Computed values

## V5O6 (C2/c)
HSE06 hybrid DFT results
theoretical VBM–CBM gap: 1.23 eV

## KMnW2O8 (#2)
HSE06 hybrid DFT results
theoretical VBM–CBM gap: 2.97 eV

## AgTaF8 (#60)
r2SCAN+rVV10 results
theoretical VBM–CBM gap: 1.32 eV

## ilmenite-type CuVO3 (#148)
HSE06 hybrid DFT results
theoretical VBM–CBM gap: 1.45 eV

## Ge17P6Te3 (#167)
r2SCAN+rVV10 results
theoretical VBM–CBM gap: 0.08 eV

## Y4Bi4AuRhSn6O28 (#1)
r2SCANh results
theoretical VBM–CBM gap: 1.63 eV

## Ag6HgAl6O13 (#2)
HSE06 hybrid DFT results
theoretical VBM–CBM gap: 2.29 eV

## RbScTe2 (#140)
HSE06 hybrid DFT results
theoretical VBM–CBM gap: 2.18 eV